First-principles data

compound  space group  case  theory  result
monoclinic C₅NbZr₅  C2/m, monoclinic  under uniaxial strain of +1.5% in the [001] direction  HSEsol  calculated E_gap 0.00 eV
CaAgTeCl  R-3m  -  rMS-RPBEl  hole conductivity effective mass (directional harmonic mean) 0.541 m0
B2 NiTi  -  -  mBEEF  D(E) averaged from about 0.2 eV below to about 0.2 eV above E_F 1.215 states/eV per atom; average electron speed at the Fermi level 3.609 10⁵ m/s
monoclinic AsN₂PPb₄Zn₂  Pm, monoclinic  -  hybrid DFT (HSE06)  ρ 7.781 g/cm³; mean nearest-neighbour distance 2.262 Å; cell parameter a 6.357 Å; b-axis lattice constant 3.843 Å; lattice constant c 9.650 Å; cell angle beta (conventional cell) 98.14 degrees